Calculated properties

Compound  Symmetry  Case  Method  N(E) within ~0.2 eV of E_F [states/eV per atom]  Mean Fermi velocity ⟨v_F⟩ [10⁵ m/s]
cubic Al1 Cu1  Pm-3m, cubic  started as CsCl type  WC  0.312  9.105